Calculated properties

With MACE-MPA-0 (machine-learned potential), we obtain for Al6P5As [P3m1] a c44 of 37.48 GPa.

With SevenNet-0 (machine-learned potential), we obtain for Pb2ZrSnO6 [P4/mmm] a c44 of 61.42 GPa.